First-principles data

| Formula | System | Method | Remark | ΔE vs. Pca2_1 [meV per formula unit] |
|---|---|---|---|---|
| non-polar orthorhombic (Pbcn) Hf0.75Zr0.25O2 with uncompensated vacancies on 1.56% of the O sites | fully relaxed Hf₂₄Zr₈O₆₃ supercell, one special quasi-random structure | DFT-r2SCAN | not checked against measurements | 53.1 |
| antipolar orthorhombic (Pbca) HfO2 with Al on 6.25% of the cation sites and Nb on 6.25% of the cation sites | stress-free, one quasi-random Hf28Al2Nb2O64 cell | DFT (LDA) | not checked against measurements | -2.4 |